r2SCAN+rVV10//rev-vdW-DF2 predicts that breakdown of HCOOH* into HCO* and OH* on an Mo(321) surface carrying a preadsorbed F layer of 10.8 atoms per nm² (simulation cell of 1.11 nm² in the surface plane) (remark: the same calculation in rev-vdW-DF2 missed its lab check on clean surfaces' barriers; the layer rearranges into a higher form than its reference, and a lower one may exist) has a reverse barrier height, E$_{b}$,rev, from products at infinite separation on the surface of 1.49 eV.
BEEF-vdW on rev-vdW-DF2 geometries gives an ordered monolayer of the thiol C11H25NS (R-SH → RS* + H*, R = 11-aminoundecyl, H* on a surface anion) on bare wurtzite ZnO(10-10) (2.98 molecules per nm², 1 per cell) (remark: this kind of calculation missed its lab check; such changes were mostly too negative) a work function change upon coating (vacuum level shift, no band bending) of -0.82 eV.